Computed values

Within ωB97M-V/SMD//B3LYP-D4, the first intermediate on the reaction profile for In-As bond breaking in water with HF as the etchant (InAs represented by the In(OH)2(H2O)-AsH2 cluster) (1 further explicit water, etchant at 1 mol/L, a path on which the metal first binds the new group; at this point: with the bond whole and a new group other than water on the metal) is found to have a Wiberg index of the scissile In–As bond to the leaving group of 0.99, an IAO-derived charge of the indium center of 1.35 e, an intrinsic atomic orbital (IAO) charge of the departing arsenic of -0.11 e and a Wiberg index of the In–F bond just formed of 0.39.